First-principles data

HgSe (Pnma), sheet, 2 layers
functional: r2SCAN+rVV10
valence band maximum below the vacuum level: 5.3 eV
measured: HgSe (F-43m): ionisation energy 5.8 eV (photoelectric threshold)

TaNbN2 (#164), neutral nitrogen vacancy, vs. pure elements, 36 atoms/cell
functional: MS-PBEl
remark: doubtful: it includes the strain energy of another functional's geometry
formation energy E_f: 3.4 eV